DFT results

Formula	Space group	Case	Theory	Remark	Result
V3Zn2N	P4132	-	DFT-r2SCAN	-	calculated band gap 0.00 eV
molybdenum(III) oxide	#167	temperature: 300	DFT-HSE06	without scattering by spins, k-mesh untested	largest principal value of the lattice thermal conductivity tensor at 300 K (HSE06, phonon BTE) 17.64 W/(m·K); isotopically pure mean κL at 300 K (HSE06, BTE) 9.66 W/(m·K); lattice contribution to the a-axis thermal conductivity at 300 K (HSE06 + BTE) 5.33 W/(m·K); phononic thermal conductivity κph parallel to the crystallographic b axis at 300 K from the BTE at the HSE06 level 5.33 W/(m·K); BTE-predicted c-direction phonon thermal conductivity κph at 300 K in HSE06 17.64 W/(m·K)